## orthorhombic MnLi2PoO6 (space group Pnn2, orthorhombic)
r2SCAN meta-GGA results
distance to the next valence band of its spin: 0.00 eV

## SrCoF6 (space group C2/m)
r2SCAN+U results
distance to the next valence band of its spin: 0.21 eV

## monoclinic MnCu2K2Br6 (space group C2/m, monoclinic)
r2SCAN+U+rVV10 results
distance to the next valence band of its spin: 0.05 eV

## CaCr2O4 (space group Cmcm)
r2SCAN+U results
distance to the next valence band of its spin: 0.00 eV

## K3CePu2Se6 (space group C2/m)
r2SCAN+rVV10 results
distance to the next valence band of its spin: 0.40 eV
distance to the valence top of the other spin: 1.65 eV

## triclinic C28H26N4NiO10 (space group P-1, triclinic)
r2SCAN+rVV10 results
distance to the next valence band of its spin: 0.63 eV
distance to the valence top of the other spin: 0.53 eV

## rhombohedral BaCo3V2O10H2 (space group R-3m, rhombohedral)
r2SCAN+U results
distance to the next valence band of its spin: 0.01 eV

## monoclinic PaZn2Br8 (space group C2/m, monoclinic)
r2SCAN+rVV10 results
distance to the next valence band of its spin: 2.14 eV
distance to the valence top of the other spin: 2.15 eV

## monoclinic Na2Co2(C2O4)3·2H2O (space group P21/c, monoclinic)
r2SCAN+U+rVV10 results
distance to the next valence band of its spin: 0.00 eV

## BaMoO3 (space group Cm)
r2SCAN+U results
distance to the next valence band of its spin: 0.46 eV

## monoclinic ZrFeLi4O6 (space group C2, monoclinic)
r2SCAN+U results
distance to the next valence band of its spin: 0.90 eV

## monoclinic PuLaN2I (space group P21/m, monoclinic)
r2SCAN meta-GGA results
distance to the next valence band of its spin: 0.04 eV

## hexagonal V4MnS8 (space group P63/mmc, hexagonal)
r2SCAN meta-GGA results
distance to the next valence band of its spin: 0.00 eV

## orthorhombic CaFeO5As (space group P212121, orthorhombic)
r2SCAN+U results
distance to the next valence band of its spin: 0.00 eV

## CrS2 (space group R3m)
r2SCAN+rVV10 results
distance to the next valence band of its spin: 0.02 eV

## triclinic Ca2MgFeC4O12 (space group P-1, triclinic)
r2SCAN+U results
distance to the next valence band of its spin: 1.71 eV
distance to the valence top of the other spin: 1.03 eV